DFT results

[mBJ] C2Cl4N3P in Cmcm, orthorhombic, (001) plane strained biaxially by +1%, remaining dimensions unchanged: orientationally averaged effective hole mass (harmonic average) = 2.671 mₑ
[r2SCAN meta-GGA] KAg3ZnC6N6 in P312, trigonal, lattice parameters set to KAg3CdC6N6 values (remark: doubtful: it relaxed to a cell whose proportions differ from the given one's by over 8%): orientationally averaged effective hole mass (harmonic average) = 0.941 mₑ
[DFT (PBEsol)] Cd3Be2STe4 in Cm, monoclinic (remark: doubtful): orientationally averaged effective hole mass (harmonic average) = 0.272 mₑ
[mBEEF] Kr in Fm-3m, +1% biaxial strain in the (111) plane (remark: doubtful): orientationally averaged effective hole mass (harmonic average) = 3.142 mₑ
[r2SCAN-L] KRb3I4 in Cmmm, orthorhombic: orientationally averaged effective hole mass (harmonic average) = 1.228 mₑ
[r2SCAN+D3(BJ)] C4H12P10S8 in P-1, triclinic, at 2 GPa: orientationally averaged effective hole mass (harmonic average) = 0.684 mₑ
[LDA (VWN)] TlGaCl6 in C2, monoclinic (remark: doubtful): orientationally averaged effective hole mass (harmonic average) = 1.979 mₑ
[r2SCAN meta-GGA] ZnNbVO6 in Cm, monoclinic, uniaxial strain ∥ [100]: -1%: orientationally averaged effective hole mass (harmonic average) = 1.493 mₑ, elastic strain energy = 0.558 meV per atom, uniaxial normal stress (compression negative) = -1.330 GPa
[r2SCAN meta-GGA] MgZn4S3Te2 in R3m: orientationally averaged effective hole mass (harmonic average) = 0.417 mₑ
[r2SCAN meta-GGA] Sr6AsP2At3 in C2/c: orientationally averaged effective hole mass (harmonic average) = 0.695 mₑ, relative energy taking the C2/m atomic ordering with 67% unlike-species pairs as zero = 0.000 meV per atom
[DFT-LDA] C10H4Br2N4S4 in P21/c, monoclinic: orientationally averaged effective hole mass (harmonic average) = 1.107 mₑ
[r2SCAN meta-GGA] BaIn2B2O7 in Cmcm, orthorhombic, lattice parameters set to BaGa2B2O7 values (remark: doubtful): orientationally averaged effective hole mass (harmonic average) = 2.869 mₑ